According to r²SCAN ΔSCF on r²SCAN+rVV10 geometries, a surface N atom (bonded to 5 Ta; level with the surface's top heavy atom; one of 4 alike) of bare cubic TaN(100), distorted (remark: its lab check passed, but had no case like this; the thin slab distorts; the surface is metastable, as it has a lower form; the slab is probably too thin, so it may be 0.4 eV off) has a core-level N 1s binding energy (from the Fermi level, calibrated to one measured line) of 397.65 eV, a core-level N 1s binding-energy shift (relative to the substrate's own line) of -0.78 eV, an initial-state part of the N 1s shift (relative to the substrate's own line) of -0.60 eV and a final-state (screening) part of the N 1s shift (relative to the substrate's own line) of -0.18 eV.

At the r²SCAN+rVV10//rev-vdW-DF2 level, Si3H8 adsorbed on Si-terminated ZrSi2(021) (axes c < a < b) (remark: the same calculation in rev-vdW-DF2 missed its lab check on binding energies; a pose with a barely broken bond is lower; some starts fell apart, so it may be short-lived) shows a harmonic free energy of adsorption at 10 Pa (200 °C) of 0.58 eV, a harmonic free energy of adsorption at 10 Pa (300 °C) of 0.86 eV and a harmonic free energy of adsorption at 10 Pa (400 °C) of 1.13 eV.

At the r2SCAN meta-GGA level, the Si interstitial (Si_i) in ζ-niobium(V) oxide (remark: a lower state may be missing) shows a unpaired electrons (charge +4) of 0.0 and a unpaired electrons (charge +3) of 1.

According to r²SCAN + spin-orbit coupling, cubic Li2PdAl [F-43m] (remark: not checked against measurements) has a Fermi surface area summed over both spins of 36.9 Å⁻², a mean Fermi velocity of 9.72 ×10⁵ m/s and a density of states at the Fermi level of 0.348 states/(eV atom).

According to DFT (PBEsol), the band of the twist of GeH2 bonded to two Si (mixed with the wag of GeH2 bonded to two Si; 2 modes per cell) at the reacting site before the step H* + H* → H2(g) (with one atom from each of two neighbouring top atoms that aren't dimerised (GeH-H and GeH-H); each site atom also has an outer H) on Si(001)(2×1)-H (2.4 nm² surface cell) has a harmonic wavenumber (intensity-weighted mean) of 553 cm-1.

At the RPBE//rev-vdW-DF2 level, the elementary step CH3C(C)CHC(C)CH* + O* → CH3C(C)CHC(C)C* + OH* on Ru(0001) shows an activation barrier from the separately adsorbed reactants of 1.76 eV.

At the r²SCAN+rVV10 level, the reaction P-O + H2O → P-OH + H-O of one molecule with one P-O bond in borophosphosilicate glass with three B and two P to 14 Si (modelled as Si28B6P4O75) (at one 1.58 Å bond picked for a low transition state, with the attacked P bonded to 4 O, and the leaving O to 1 P and 1 Si at an angle of 131° to the bond) (remark: barely checked against measurements; the glass is a bond-switching model; other bonds change too; probably about 0.2 eV too low, to judge by coupled cluster on molecules; the highest of 3 saddles; the H passes by way of another atom; a higher saddle may lie on the way) shows a transition-state energy (relative to the free gas and the empty glass) of 0.67 eV.

According to r2SCAN meta-GGA, Ca-Hf co-doped wurtzite AlN with 12.5% Ca and 12.5% Hf on the cation sites (zero stress, one Al36Ca6Hf6N48 special quasirandom structure (SQS)) (remark: the same calculation in r2SCAN+rVV10 missed its lab check) has an optical permittivity perpendicular to c of 4.75 and an optical permittivity along c of 4.97.

At the r2SCAN meta-GGA level, one hydrogen atom introduced into the amorphous TiN structure (ensemble average over cells, strongest binding site half occupied when equilibrated with ideal H2 gas) (remark: not checked against measurements; a learned potential made the glass) shows a log10 of the gas pressure in bar (25 °C) of -15.4, a log10 of the gas pressure in bar (100 °C) of -10.9 and a log10 of the gas pressure in bar (400 °C) of -2.8.

At the transition-state theory on rev-vdW-DF2//r²SCAN+rVV10 level, the reaction O-H* + Hf(NMe2)4 → O-Hf(NMe2)3* + HNMe2 (Hf(NMe2)4 = tetrakis(dimethylamido)hafnium) at a full inhibitor layer of dichlorodimethylsilane (bound by SiMe2Cl2 + H* → SiC2H6Cl* + HCl; 2.8 per nm²), less one molecule per cell, on a-SiO2 with a surface OH coverage of 4.1 per nm² (1.45 nm² supercell, gas pressure 10 Pa) (remark: not checked against measurements; from a constrained structure, not a true saddle; one patch of a glass that a learned potential made; the slab has a lower form; with estimated vibrations) shows a log10 of the net rate per site in s⁻¹, ignoring competing reactions (150 °C) of -0.2, a log10 of the net rate per site in s⁻¹, ignoring competing reactions (250 °C) of -1.2 and a log10 of the net rate per site in s⁻¹, ignoring competing reactions (350 °C) of -1.9.

At the r²SCAN+rVV10//rev-vdW-DF2 level, the reaction SiHI* → SiI* + H* on Si-terminated TiSi(210) (axes b < c < a) (remark: not checked against measurements) shows a reaction energy (each species adsorbed separately) of 0.30 eV.

According to harmonic transition-state theory on r²SCAN+rVV10//rev-vdW-DF2, the formation of CHC* and CH* from CHCHC* on the Co/Si-terminated (100) facet of CoSi already carrying 16.2 Si adatoms per nm² (supercell area of 1.17 nm²) (remark: the same calculation in rev-vdW-DF2 missed its lab check on clean surfaces' barriers; the surface itself rearranges; the layer rearranges into a lower form than its reference; the layer is metastable; only an estimate, as no saddle converged; the slab's lower magnetic state isn't used) has a log10 of the forward rate constant in s⁻¹ (200 °C) of -2.6, a log10 of the forward rate constant in s⁻¹ (300 °C) of 0.2, a log10 of the forward rate constant in s⁻¹ (400 °C) of 2.1 and a log10 of the backward rate constant in s⁻¹ (300 °C, per site at unit coverages) of -7.7.